Task: estimate the rev-vdW-DF2 result for a single Ru_Rh defect on a site 2.2 Å under the stepped (211) surface of Rh (remark: this method missed its lab check on pure metals).
Answer: substitution energy (Ru taken from solid Ru, Rh returned to solid Rh) 0.00 eV and segregation energy (from the like site 4.5 Å deep, negative if this site is favored) -0.04 eV

Task: estimate the rev-vdW-DF2 result for Si substituting for one W atom at a depth of 1.5 Å in W(100) (remark: this method missed its lab check on pure metals).
Answer: substitution energy (Si taken from solid Si, W returned to solid W) 0.45 eV and segregation energy (from the like site 4.6 Å deep, negative if this site is favored) -0.43 eV

Q: What does rev-vdW-DF2 give for the tetragonal MoSi2(110) surface (Mo/Si-terminated) containing one Br-on-Si point defect at a depth of 4.5 Å (remark: this method missed its lab check on pure metals)?
A: The substitution energy (Br taken from gaseous HBr minus ½ H2, Si returned to solid Si) is 3.83 eV.

Task: estimate the r²SCAN+rVV10 on rescaled rev-vdW-DF2 geometries result for Si-terminated TaSi2(10-12) with one Ta atom 4.2 Å below the surface replaced by N (N does not stay on-site when relaxed) (remark: the same calculation in rev-vdW-DF2 missed its lab check on pure metals).
Answer: substitution energy (N taken from gaseous NH3 minus 3/2 H2, Ta returned to solid Ta) 5.28 eV

Q: What does r²SCAN+rVV10 on rescaled rev-vdW-DF2 geometries give for P in place of one Ir atom in the top plane of the stepped Ir(211) surface (remark: the same calculation in rev-vdW-DF2 missed its lab check on pure metals)?
A: The substitution energy (P taken from gaseous PH3 minus 3/2 H2, Ir returned to solid Ir) is -1.98 eV and the segregation energy (from the like site 4.6 Å deep, negative if this site is favored) is -3.29 eV.

Q: What does BEEF-vdW on rescaled rev-vdW-DF2 geometries give for W in place of one Mo atom 1.4 Å below the Mo(100) surface (remark: the same calculation in rev-vdW-DF2 missed its lab check on pure metals)?
A: The substitution energy (W taken from solid W, Mo returned to solid Mo) is 0.04 eV and the segregation energy (from the like site 4.6 Å deep, negative if this site is favored) is 0.02 eV.

Task: estimate the RPBE on rescaled rev-vdW-DF2 geometries result for Si substituting for one Cu atom at a depth of 1.2 Å in Cu(110) (remark: the same calculation in rev-vdW-DF2 missed its lab check on pure metals).
Answer: substitution energy (Si taken from solid Si, Cu returned to solid Cu) -0.31 eV and segregation energy (from the like site 3.7 Å deep, negative if this site is favored) -0.12 eV

Task: estimate the RPBE on rescaled rev-vdW-DF2 geometries result for Ti in place of one Ru atom 2.1 Å below the Ru(0001) surface (remark: the same calculation in rev-vdW-DF2 missed its lab check on pure metals).
Answer: substitution energy (Ti taken from solid Ti, Ru returned to solid Ru) -1.45 eV and segregation energy (from the like site 4.2 Å deep, negative if this site is favored) -0.53 eV

Task: estimate the BEEF-vdW on rescaled rev-vdW-DF2 geometries result for a single I-for-Rh substitution 0.5 Å deep in Si-terminated RhSi(011) (MnP prototype) (unit cell with b < a < c, I leaves the site during geometry optimization) (remark: the same calculation in rev-vdW-DF2 missed its lab check on pure metals).
Answer: substitution energy (I taken from gaseous HI minus ½ H2, Rh returned to solid Rh) 0.80 eV

Q: What does BEEF-vdW on rescaled rev-vdW-DF2 geometries give for one B atom filling a single Si vacancy 5.0 Å beneath the Si/Ti-terminated (210) facet of TiSi (axes b < c < a) (remark: the same calculation in rev-vdW-DF2 missed its lab check on pure metals)?
A: The substitution energy (B taken from gaseous BH3 minus 3/2 H2, Si returned to solid Si) is -0.39 eV.

Q: What does RPBE on rescaled rev-vdW-DF2 geometries give for one Cu atom filling a single Al vacancy 4.2 Å beneath the Al/Ni-terminated (110) facet of NiAl (remark: the same calculation in rev-vdW-DF2 missed its lab check on pure metals)?
A: The substitution energy (Cu taken from solid Cu, Al returned to solid Al) is 1.05 eV.

Task: estimate the RPBE on rescaled rev-vdW-DF2 geometries result for substitutional Mo on one Si site 1.9 Å below the Si-terminated NbSi2(10-12) surface (remark: the same calculation in rev-vdW-DF2 missed its lab check on pure metals).
Answer: substitution energy (Mo taken from solid Mo, Si returned to solid Si) 1.72 eV and segregation energy (from the like site 4.1 Å deep, negative if this site is favored) -0.43 eV

Q: What does RPBE on r²SCAN geometries give for tungsten in place of an titanium atom in amorphous TiSi (average over sites) (remark: not checked against measurements; a learned potential made the glass)?
A: The substitution energy (against bulk W and bulk Ti) is 1.16 eV.

Task: estimate the r²SCAN+rVV10 on rescaled rev-vdW-DF2 geometries result for Ni/Si-terminated NiSi(111) with one Si atom in the outermost plane replaced by W (cell edges b₀ < a₀ < c₀) (remark: the same calculation in rev-vdW-DF2 missed its lab check on pure metals; a whole plane shifted sideways, so it may depend on the slab's size).
Answer: substitution energy (W taken from solid W, Si returned to solid Si) 2.95 eV and segregation energy (from the like site 4.9 Å deep, negative if this site is favored) -0.19 eV

Task: estimate the RPBE on rescaled rev-vdW-DF2 geometries result for In in place of one Ni atom 3.8 Å below the Ni-terminated δ-Ni2Si(100) surface (axes b < a < c, In relaxes off the site) (remark: the same calculation in rev-vdW-DF2 missed its lab check on pure metals; the clean slab may be magnetic; a host atom moved far off its site).
Answer: substitution energy (In taken from gaseous InH3 minus 3/2 H2, Ni returned to ferromagnetic solid Ni) 0.91 eV

Task: estimate the r²SCAN+rVV10 on rescaled rev-vdW-DF2 geometries result for substitutional As on one Sc site 2.6 Å below the Sc-terminated ScSi(010) surface (axes c < a < b) (remark: the same calculation in rev-vdW-DF2 missed its lab check on pure metals).
Answer: substitution energy (As taken from gaseous AsH3 minus 3/2 H2, Sc returned to solid Sc) 2.32 eV and segregation energy (from the like site 4.8 Å deep, negative if this site is favored) -0.21 eV